Calculated properties

- K5AuO2Te [P4/mmm]: PBEsol theoretical band gap 1.4 eV